Simulation summary

We ran r2SCAN on an O atom (bonded to 4 Zn at 1.91 to 2.00 Å) in amorphous In-Zn oxide (In:Zn = 1:3) (defect-free, quenched sample 2) (remark: such values missed their lab check; a learned potential made the glass) and found that its NQCC C_Q for ¹⁷O is -1.23 MHz and its quadrupolar asymmetry is 0.86.
We ran HSE06 (relaxed in HSE06) on an O vacancy in amorphous In-Zn oxide (In:Zn = 2:1) (168-atom sample no. 2, Fermi level at the conduction band minimum, against ½O2) (remark: a learned potential made the glass; not checked against measurements) and found that its defect formation energy at the lowest-energy site, q = +2 is 1.20 eV and its defect formation energy at the lowest-energy site, q = 0 is 2.43 eV.